## Ag3Al2Au3 [P-62m, no. 189], (10-10) facet, 6.3 Å thick layer
DFT-PBEsol results
surface energy σ: 1.2 J/m^2

## InPdPtZr [F-43m, no. 216], (110) facet, 6.9 Å thick layer
PET-OMAD-S (machine-learned potential) results
surface energy σ: 1.3 J/m^2